Calculated properties

Formula, Space group, System, Functional, DOS within ~0.2 eV of E_F [states/eV per atom]
tetragonal Nb2IrSi2 (niobium iridium silicide), "P4/mbm, No. 127", "(100) facet, 9.2 Å film", r2SCAN+SOC, 0.574